Computed values

Crystal & Space group & System & Method & Remark & Highest Γ-point phonon frequency [1/cm] \\
\hline
CdZn$_2$S$_3$ & P3m1, #156 & -2.4% biaxial strain in the (0001) plane & DFT-PBE & without LO-TO splitting & 333 \\